crystal & method & remark & thermochemical threshold at 0 K [eV] \\
\hline
gas-phase dissociative ionization e⁻ + SnCl2(NHMe2) → SnCl2 + HNMe2⁺ + 2 e⁻ & CCSD(T)//ωB97X-D3(BJ) & not checked against measurements & 9.50 \\